Calculated properties

| Formula | Case | Theory | Remark | Bulk-referenced electron affinity (average of the two surfaces) [eV] |
|---|---|---|---|---|
| a free-standing (101) film of 5 cation layers cut from tetragonal (P42/nmc) ZrO2 | indexed on a 3.6 × 3.6 × 5.2 Å cell, bare | one-shot HSE06 on r²SCAN+rVV10 orbitals and geometries | not checked against measurements; the k-mesh can miss a band edge | 2.51 |